Simulation summary

Si at the (530)[001] Σ17 symmetric tilt GB in bcc Mo, one solute per 0.87 nm² of boundary area by r2SCAN (remark: not checked against measurements) → E_seg^FS (substitutional site in bulk Mo → most stable site on either fracture surface, negative = bound) -1.76 eV